DFT-PBEsol predicts that SnPb3Se4 (R3m) has a formation energy from the elements of -0.51 eV/atom.
DFT-PBE gives Al3Ga3P2As4 (Pmn21) (periodic 2/2 multilayer) a formation energy from the elements of -0.44 eV/atom.